Computed values

LaNbO4 in P-4m2 by TPSS -> reciprocal of the direction-averaged inverse hole effective mass 9.181 m₀